Simulation summary

VCr2B6 (space group P6/mmm) by r²SCAN -> elastic constant (C11) 657 GPa, elastic constant (C12) 105 GPa, elastic constant (C13) 80.8 GPa, elastic constant (C33) 444 GPa, elastic constant (C44) 179 GPa
Sc2Bi (space group P4/nmm) by r²SCAN -> permittivity at 633 nm (ε1) 3.2, permittivity at 633 nm (ε2) 11